Q: What does DD-PBE0 on HSE06 geometries give for an interstitial copper atom neighboring substitutional nitrogen on the oxygen site (Cu<sub>i</sub>–N<sub>O</sub>) in alpha-quartz silicon dioxide (#154) (charge -1, spin 1/2, about C1 symmetry, nucleus: O with 2 Si at 1.60 to 1.71 Å, 2.74 Å from the atom with the most spin) (remark: this charge is never the stable one)?
A: The isotropic ¹⁷O hyperfine coupling a is -107 MHz, the axial ¹⁷O hyperfine coupling b (A∥ = a + 2b) is -22.3 MHz, the quadrupole coupling eQVzz/h of ¹⁷O is -4.70 MHz and the net spin on the atom (in its Voronoi cell) is 0.139 electrons.

Q: What does hybrid DFT (HSE06) give for an interstitial nitrogen atom (N<sub>i</sub>) in monoclinic hafnia (#14) (charge +2, spin 1/2, about C1 symmetry, nucleus: O with 1 N at 1.36 Å and 3 Hf at 2.24 to 2.42 Å, 1.36 Å from the atom with the most spin)?
A: The isotropic ¹⁷O hyperfine coupling a is -14.4 MHz, the axial ¹⁷O hyperfine coupling b (A∥ = a + 2b) is -21.9 MHz, the quadrupole coupling eQVzz/h of ¹⁷O is -11.9 MHz, the field-gradient asymmetry η is 0.39, the net spin on the atom (in its Voronoi cell) is 0.112 electrons and the net s spin on the atom (in its PAW sphere) is 0.002 electrons.